{"compound": "NiCo", "space_group": "Pm-3m", "method": "DFT (r2SCAN)", "volume [Å³ per atom]": 11.0}
{"compound": "(0001) Na8LiC3N15 surface", "space_group": "R3m", "method": "DFT (r2SCAN)", "remark": "may be polar", "surface energy [J/m²]": 0.58}
{"compound": "PbSb2O6-type CaSb2O6", "lab value": "band gap 3.6 eV (layered structure)", "method": "hybrid DFT (HSE06)", "theoretical band gap [eV]": 4.74}
{"compound": "WMgYLiN4", "space_group": "Pc", "method": "DFT (r2SCAN)", "electronic permittivity": 5.11, "lowest optical vibration at Γ [cm⁻¹]": 93, "highest vibration at Γ, with the longitudinal shift [cm⁻¹]": 904, "mean frequency of the polar vibrations [cm⁻¹]": 285}
{"compound": "LaTiB2O6", "space_group": "P-1", "method": "r2SCAN+U", "formation energy [eV per atom]": -3.18}
{"compound": "LaAlN2", "space_group": "I-42d", "method": "r2SCAN+rVV10", "density [g/cm³]": 5.77, "energy above competing phases [meV/atom]": 170, "cohesive energy [eV/atom]": 5.88}
{"compound": "HgMg11As8", "space_group": "C2", "method": "r2SCAN+rVV10", "volume [Å³ per atom]": 23.6}
{"compound": "Cd2In6Sn2AsP9", "space_group": "C2", "method": "Boltzmann equation in r2SCAN+rVV10", "share of the lattice thermal conductivity that is tunnelling between modes at 300 K by the Boltzmann equation in r2SCAN [%]": 0.87, "ratio of the best direction's lattice thermal conductivity to the worst's at 300 K by the Boltzmann equation in r2SCAN": 1.26, "lattice thermal conductivity in its worst direction at 300 K by the Boltzmann equation in r2SCAN [W/(m K)]": 14.51, "mean width of the phonons, as a share of their frequency, at 300 K by the Boltzmann equation in r2SCAN [%]": 0.47, "mean lattice thermal conductivity in r2SCAN with dispersion forces at 300 K [W/(m K)]": 16.7}